DFT results

Calculations on adsorbed HCOOH on rutile TiO2(110) after chlorination to 2.6 terminal plus 2.6 bridging Cl per nm² (molecular adsorption, coverage 0.87 nm⁻²) with HSE06-D3//r2SCAN+rVV10 (remark: not checked against measurements; depends on the slab's thickness) yield an E_ads (negative for stable adsorption) of -1.45 eV.
With RPBE//rev-vdW-DF2, we obtain for AlCl on the (211) surface of rhodium (remark: the same calculation in rev-vdW-DF2 missed its lab check) an adsorption energy (negative values indicate binding) of -3.50 eV and a formation energy w.r.t. Al(s) + HCl(g) + H2(g) of -3.16 eV.